Computed values

At the r2SCAN ΔSCF on r2SCAN+rVV10 geometries level, a Co atom (in C11H10Co2O5; bonded to 5 C and Co) of the adsorbed product of the step CCTBA → CO* + C11H10Co2O5* (CCTBA dissociates at its Co-C bond) on clean monoclinic HfO2(-111) slab (adsorption density 0.76 nm⁻²) (remark: its lab check passed, but had no case like this; its calibration, in a metal, may not carry over; the product may have lower forms; less sure for a transition metal in a compound) shows a Co 2p3/2 core ionization energy (relative to the vacuum level of the surface with no adsorbate, calibrated using one experimental peak) of 786.18 eV.